First-principles data

According to r2SCAN+rVV10, C13H9I4N in P-1 has a formation energy per atom of 0.02 eV atom⁻¹.
At the r²SCAN level, YHfZr₂N₄ in R3m shows a formation energy per atom of -1.95 eV atom⁻¹.